Ti2Ag (I4/mmm), (100) surface, 4.4 Å film by HSEsol -> D(E) averaged from about 0.2 eV below to about 0.2 eV above EF 0.683 states/eV per atom
monoclinic Ge₂Mg₂S₃Te (#8) by mBJ -> energy at which optical absorption first reaches 10 per micrometre 2.119 eV, reflectance R at λ = 589 nm 39.37 %, refractive index at a wavelength of 589 nm 4.323, extinction coefficient k at 589 nm 0.429, refractive index at a wavelength of 193 nm 1.788, extinction coefficient k at 193 nm 1.893
hexagonal Zr₅Sn₃ (#193) by DFT-HSE06 -> D(E) averaged from about 0.4 eV below to about 0.4 eV above EF 0.447 states/eV per atom
orthorhombic MoPt₂ (100) surface (#71), t_film = 8.2 Å by DFT-r2SCAN -> E_surf 2.51 J m⁻²